amorphous oxide with a metal composition of In:Ga:Zn = 1:2:1, O atom (bonded to 1 In and 2 Ga at 1.86 to 2.22 Å), defect-free quenched configuration #2 | r2SCAN with semicore states (remark: such values missed their lab check; a learned potential made the glass) | C_Q (e²qQ/h) of ¹⁷O 4.84 MHz